Task: estimate the HSEsol result for Pt2CuLi (Fm-3m, No. 225).
Answer: elastic constant C44 102.4 GPa and Poisson's ratio (Hill average) 0.388

Q: What does PET-OMAD-S (machine-learned potential) give for TaAs (I41md, No. 109)?
A: The elastic constant C44 is 89.49 GPa, the Poisson's ratio (Hill average) is 0.283, the longitudinal speed of sound in a polycrystal is 4.912 km/s, the transverse speed of sound in a polycrystal is 2.704 km/s and the elastic Debye temperature is 348.4 K.

Q: What does PET-OMAD-S (machine-learned potential) give for Hf5Zn (P-62m)?
A: The elastic constant C44 is 40.07 GPa, the Poisson's ratio (Hill average) is 0.307, the longitudinal speed of sound in a polycrystal is 3.462 km/s, the transverse speed of sound in a polycrystal is 1.828 km/s and the elastic Debye temperature is 222.8 K.

Task: estimate the PBEsol result for ordered In0.5Al0.5Bi (I-42d, No. 122).
Answer: elastic constant C44 23.80 GPa, Poisson's ratio (Hill average) 0.299, longitudinal speed of sound in a polycrystal 3.082 km/s, transverse speed of sound in a polycrystal 1.649 km/s and elastic Debye temperature 168.0 K

Q: What does MACE-MPA-0 (machine-learned potential) give for La2NiGa (P4/mmm, No. 123)?
A: The elastic constant C44 is 12.58 GPa, the Poisson's ratio (Hill average) is 0.366, the longitudinal speed of sound in a polycrystal is 3.228 km/s, the transverse speed of sound in a polycrystal is 1.484 km/s and the elastic Debye temperature is 171.0 K.

Q: What does PET-OMAD-S (machine-learned potential) give for Pt3B (P6322)?
A: The elastic constant C44 is 42.90 GPa, the Poisson's ratio (Hill average) is 0.455, the longitudinal speed of sound in a polycrystal is 3.835 km/s, the transverse speed of sound in a polycrystal is 1.097 km/s and the elastic Debye temperature is 156.6 K.

Q: What does MACE-MPA-0 (machine-learned potential) give for Be2GeTiP4 (I-4)?
A: The elastic constant C44 is 28.24 GPa, the Poisson's ratio (Hill average) is 0.386, the longitudinal speed of sound in a polycrystal is 5.692 km/s, the transverse speed of sound in a polycrystal is 2.455 km/s and the elastic Debye temperature is 311.9 K.

Task: estimate the PET-OMat-S (machine-learned potential) result for PbGe5Si2 (P3m1, No. 156).
Answer: elastic constant C44 27.33 GPa, Poisson's ratio (Hill average) 0.265, longitudinal speed of sound in a polycrystal 4.217 km/s, transverse speed of sound in a polycrystal 2.385 km/s and elastic Debye temperature 270.1 K

Task: estimate the PBEsol result for KGaH (R-3m, No. 166).
Answer: elastic constant C44 10.06 GPa, Poisson's ratio (Hill average) 0.216, longitudinal speed of sound in a polycrystal 3.743 km/s, transverse speed of sound in a polycrystal 2.253 km/s and elastic Debye temperature 268.4 K

Task: estimate the PET-OMat-S (machine-learned potential) result for Ti3MoCu2 (P-3m1, No. 164).
Answer: elastic constant C44 29.95 GPa, Poisson's ratio (Hill average) 0.384, longitudinal speed of sound in a polycrystal 5.199 km/s, transverse speed of sound in a polycrystal 2.253 km/s and elastic Debye temperature 308.1 K

Q: What does PBEsol give for Sr2AgZn (Fm-3m, No. 225)?
A: The elastic constant C44 is 20.44 GPa, the Drude plasma energy (mean over directions) is 5.121 eV, the resistivity times mean free path, ρλ (mean over directions) is 11.79 10⁻¹⁶ Ω m², the Poisson's ratio (Hill average) is 0.264, the longitudinal speed of sound in a polycrystal is 3.253 km/s and the transverse speed of sound in a polycrystal is 1.843 km/s.

Task: estimate the SevenNet-l3i5 (machine-learned potential) result for MgSm3Y2 (P4/mmm, No. 123).
Answer: elastic constant C44 20.10 GPa, Poisson's ratio (Hill average) 0.351, longitudinal speed of sound in a polycrystal 3.195 km/s, transverse speed of sound in a polycrystal 1.530 km/s and elastic Debye temperature 162.2 K

Q: What does PET-MAD-S 1.6 (machine-learned potential) give for ordered Sc0.4Ga0.2Al0.4N (R-3m, No. 166)?
A: The elastic constant C44 is 149.4 GPa, the Poisson's ratio (Hill average) is 0.213, the longitudinal speed of sound in a polycrystal is 9.620 km/s, the transverse speed of sound in a polycrystal is 5.811 km/s and the elastic Debye temperature is 898.2 K.

Task: estimate the MACE-MPA-0 (machine-learned potential) result for SrAuNiZn (R3m).
Answer: elastic constant C44 8.15 GPa, Poisson's ratio (Hill average) 0.355, longitudinal speed of sound in a polycrystal 3.098 km/s, transverse speed of sound in a polycrystal 1.468 km/s and elastic Debye temperature 174.3 K

Task: estimate the PBEsol result for MgAuPdZn (F-43m, No. 216).
Answer: elastic constant C44 68.77 GPa, Drude plasma energy (mean over directions) 8.267 eV, resistivity times mean free path, ρλ (mean over directions) 8.209 10⁻¹⁶ Ω m² and Poisson's ratio (Hill average) 0.414

Q: What does PET-MAD-S 1.6 (machine-learned potential) give for TiNbSiC (P63mc, No. 186)?
A: The elastic constant C44 is 155.7 GPa, the Poisson's ratio (Hill average) is 0.282, the longitudinal speed of sound in a polycrystal is 7.264 km/s, the transverse speed of sound in a polycrystal is 4.003 km/s and the elastic Debye temperature is 559.6 K.

Q: What does HSE06 give for half-Heusler MgPtSn?
A: The elastic constant C44 is 35.48 GPa, the Poisson's ratio (Hill average) is 0.346, the longitudinal speed of sound in a polycrystal is 4.036 km/s, the transverse speed of sound in a polycrystal is 1.956 km/s and the elastic Debye temperature is 237.9 K.

Task: estimate the rVV10 result for TiSn2S6 (P-31m, No. 162).
Answer: elastic constant C44 9.45 GPa and Poisson's ratio (Hill average) 0.284

Q: What does PET-OMAD-S (machine-learned potential) give for InPO4 (I41/amd, No. 141)?
A: The elastic constant C44 is 67.92 GPa, the highest zone-centre vibration of the computed cell is 1029 cm⁻¹, the Poisson's ratio (Hill average) is 0.317, the longitudinal speed of sound in a polycrystal is 6.657 km/s, the transverse speed of sound in a polycrystal is 3.449 km/s and the elastic Debye temperature is 515.6 K.

Task: estimate the r2SCAN result for half-Heusler TaIrGe.
Answer: elastic constant C44 107.4 GPa, Poisson's ratio (Hill average) 0.325, longitudinal speed of sound in a polycrystal 4.910 km/s, transverse speed of sound in a polycrystal 2.503 km/s and elastic Debye temperature 319.3 K

Task: estimate the PET-OMAD-S (machine-learned potential) result for Ca3Al2Se6 (R3, No. 146).
Answer: elastic constant C44 9.72 GPa, Poisson's ratio (Hill average) 0.273, longitudinal speed of sound in a polycrystal 3.186 km/s, transverse speed of sound in a polycrystal 1.779 km/s and elastic Debye temperature 195.0 K

Q: What does MACE-MPA-0 (machine-learned potential) give for Rb3AgBr2 (I4/mmm, No. 139)?
A: The elastic constant C44 is 3.58 GPa, the Poisson's ratio (Hill average) is 0.282, the longitudinal speed of sound in a polycrystal is 2.255 km/s, the transverse speed of sound in a polycrystal is 1.242 km/s and the elastic Debye temperature is 116.6 K.

Task: estimate the PET-OMat-S (machine-learned potential) result for NbNiSn (P63/mmc, No. 194).
Answer: elastic constant C44 70.88 GPa, Poisson's ratio (Hill average) 0.326, longitudinal speed of sound in a polycrystal 5.051 km/s, transverse speed of sound in a polycrystal 2.565 km/s and elastic Debye temperature 335.7 K

Q: What does PET-OMat-S+D3(BJ) (machine-learned potential) give for VAsO5 (P4/nmm, No. 129)?
A: The elastic constant C44 is 22.29 GPa and the Poisson's ratio (Hill average) is 0.257.

Task: estimate the PET-OMat-S (machine-learned potential) result for RuCuAl2 (R3m, No. 160).
Answer: elastic constant C44 58.51 GPa, Poisson's ratio (Hill average) 0.299, longitudinal speed of sound in a polycrystal 5.755 km/s, transverse speed of sound in a polycrystal 3.080 km/s and elastic Debye temperature 423.9 K

Q: What does SevenNet-0 (machine-learned potential) give for BaCu2Sn (R-3m, No. 166)?
A: The elastic constant C44 is 13.80 GPa, the Poisson's ratio (Hill average) is 0.337, the longitudinal speed of sound in a polycrystal is 3.333 km/s, the transverse speed of sound in a polycrystal is 1.653 km/s and the elastic Debye temperature is 188.4 K.

Q: What does HISS give for ordered Na0.5Li0.5O (P-6m2, No. 187)?
A: The elastic constant C44 is -16.96 GPa.

Task: estimate the PET-OMat-S (machine-learned potential) result for Nb4AlGeC2 (P-6m2, No. 187).
Answer: elastic constant C44 134.2 GPa, Poisson's ratio (Hill average) 0.252, longitudinal speed of sound in a polycrystal 6.798 km/s, transverse speed of sound in a polycrystal 3.916 km/s and elastic Debye temperature 528.2 K

Q: What does PET-OMat-S (machine-learned potential) give for Zr3Rh2NiGa3 (P-62m, No. 189)?
A: The elastic constant C44 is 80.35 GPa, the Poisson's ratio (Hill average) is 0.325, the longitudinal speed of sound in a polycrystal is 5.110 km/s, the transverse speed of sound in a polycrystal is 2.605 km/s and the elastic Debye temperature is 339.6 K.

Task: estimate the PET-OMat-S (machine-learned potential) result for ordered LiTaSe0.5S1.5 (P3m1, No. 156).
Answer: elastic constant C44 45.11 GPa, Poisson's ratio (Hill average) 0.241, longitudinal speed of sound in a polycrystal 4.591 km/s, transverse speed of sound in a polycrystal 2.682 km/s and elastic Debye temperature 348.4 K

Task: estimate the MACE-MPA-0 (machine-learned potential) result for BaSr2Tl3Sn3H3 (R3, No. 146).
Answer: elastic constant C44 20.85 GPa, Poisson's ratio (Hill average) 0.250, longitudinal speed of sound in a polycrystal 2.723 km/s, transverse speed of sound in a polycrystal 1.571 km/s and elastic Debye temperature 175.3 K

Task: estimate the PET-OMAD-S (machine-learned potential) result for SnSi6C7 (R3m, No. 160).
Answer: elastic constant C44 120.5 GPa, Poisson's ratio (Hill average) 0.199, Vickers hardness (empirical estimate) 22.50 GPa, longitudinal speed of sound in a polycrystal 9.990 km/s, transverse speed of sound in a polycrystal 6.127 km/s and elastic Debye temperature 902.7 K